formula, system, theory, remark, net Bader charge of the reacting O atom at the TS [e], net Bader charge of the reacting Ru atom at the TS [e], net Bader charge of the reacting C atom at the TS [e]
amorphous SiO2 with 4.1 OH/nm², "reaction [C6H6O3P]* + Ru(tmm)(CO)3 → [C6H6O3P]Ru(tmm)(CO)2* + CO (Ru(tmm)(CO)3 = tricarbonyl(trimethylenemethane)ruthenium) at a full inhibitor layer of phenylphosphonic acid (bound by PhPO3H2 + OH* → PC6H6O3* + H2O; 3.4 per nm²), 1.45 nm² cell", r2SCAN+rVV10, an unconfirmed saddle; one patch of a glass that a learned potential made; the slab has a lower form, -1.48, 0.86, 1.16